DFT results

| crystal | symmetry | theory | formation energy from the elements [eV/atom] |
|---|---|---|---|
| ScVSi | P4/nmm | DFT-r2SCAN | -0.69 |
| NaLiAs2Se4 | Pc | r²SCAN+rVV10 | -0.64 |
| ReTc3 | P-6m2 | DFT-r2SCAN | -0.01 |
| ordered Sr0.5Ca3.5Pd | P4mm | DFT-r2SCAN | -0.31 |
| Lu4C3 | I-43d | DFT-HSE06 | -0.38 |
| ordered LiAlTe1.5Se0.5 | C2 | r²SCAN+rVV10 | -0.92 |
| Y8Ru4N3 | P4/mmm | r²SCAN+rVV10 | -0.97 |
| tetragonal Rb2TeBr6 | I4/m | r²SCAN+rVV10 | -1.19 |
| CsRbPdC2 | P-3m1 | r²SCAN+rVV10 | -0.03 |
| Na2ZnSiSe4 | I-42m | r²SCAN+rVV10 | -0.94 |
| Ba2HfTe2Se2 | I4/mmm | r²SCAN+rVV10 | -1.89 |
| KGaS2 | I-42d | DFT-PBE | -1.02 |